When NaW3O9 [Cmmm] is calculated with r2SCAN+rVV10, from the Fermi surface, the mean plasma frequency is 4.03 eV.
When Ho2VO4(PO4) [I-4m2] is calculated with Boltzmann equation in r2SCAN, the share of the lattice thermal conductivity that is tunnelling between modes at 300 K by the Boltzmann equation in r2SCAN is 3 %, the mean lattice thermal conductivity in r2SCAN at 300 K is 8 W/(m K), the ratio of the best direction's lattice thermal conductivity to the worst's at 300 K by the Boltzmann equation in r2SCAN is 1.28, the lattice thermal conductivity in its worst direction at 300 K by the Boltzmann equation in r2SCAN is 7.32 W/(m K) and the mean width of the phonons, as a share of their frequency, in r2SCAN at 300 K is 1.6 %.
When LuSc(BO3)2 [R-3] is calculated with r²SCAN, the net magnetic moment is 0.00 μB/atom.
We ran r²SCAN on SnI2 [Pnma] and found that its electronic permittivity is 6.66.